r²SCAN+rVV10 gives La-doped monoclinic HfO2 (P21/c) with La on 6.25% of cation sites and charge-compensating vacancies on 1.56% of O sites (Hf30La2O63 SQS supercell, one configuration, matched to the polar phase's (111) plane at +3% biaxial strain, own lowest-energy orientation) an average Z*_Born(La) of 4.31 e, an average Z*_Born(Hf) of 5.13 e and an average Z*_Born(O) of -2.58 e.